Computed values

r²SCAN predicts that B<sub>4</sub>N<sub>4</sub>NiPd<sub>3</sub>Sr<sub>4</sub> (P-42m, No. 111) has a γ (most stable face and termination) of 0.62 J/m^2 and a WF of the most easily formed facet in its most stable termination of 1.29 eV.
r²SCAN gives Au<sub>2</sub>Ba<sub>2</sub>Zn (Immm, No. 71) a formation energy of -0.61 eV per atom.
r²SCAN+rVV10 predicts that the (0001) surface of Sb4Te3Se6 (P-3m1) has a specific surface energy of 0.14 J/m^2.
HSE predicts that O<sub>8</sub>Si<sub>3</sub>Ti (P2, No. 3) has a magnetization M of 0.00 μB per atom.
r²SCAN gives Na2Mg5Al18O32F2 (R3m) a mass density of 3.22 g/cm^3, a decomposition energy ΔE<sub>d</sub> (compound minus competing phases) of 31 meV atom⁻¹ and a cohesive energy of 6.07 eV per atom.
r²SCAN predicts that ZrAl2Ge (Pmma) has a mass density of 5.11 g/cm^3, a decomposition energy ΔE<sub>d</sub> (compound minus competing phases) of 120 meV atom⁻¹, a cohesive energy of 4.58 eV per atom and an electronic DOS g(E<sub>F</sub>) of 0.34 per eV per atom.
r²SCAN gives disodium disilicate (P2<sub>1</sub>/c, No. 14) a mass density of 2.59 g/cm^3, a decomposition energy ΔE<sub>d</sub> (compound minus competing phases) of -11 meV atom⁻¹ and a cohesive energy of 5.58 eV per atom. Experiment gives it a density of 2.57 g/cm³ (low-temperature form).
r²SCAN gives Cs<sub>2</sub>HfO<sub>3</sub> (Cmce, No. 64) a G-modulus of 12 GPa and a modulus of elasticity of 32 GPa.
r²SCAN+rVV10 predicts that the (10-10) surface of Ga<sub>3</sub>LuS<sub>7</sub>Sr (P31c, No. 159) has an ionization potential (IP) of 6.31 eV.
r²SCAN gives the (100) surface of AlZr<sub>3</sub> (Pm-3n, No. 223) a vacuum work function of 3.57 eV.
r²SCAN gives Ga<sub>2</sub>GeTi (I4/mmm, No. 139) a magnetization M of 0.00 μB per atom.
r²SCAN+rVV10 gives F<sub>7</sub>K<sub>3</sub>Mg<sub>2</sub> (I4/mmm, No. 139) a G-modulus of 35 GPa and a modulus of elasticity of 89 GPa.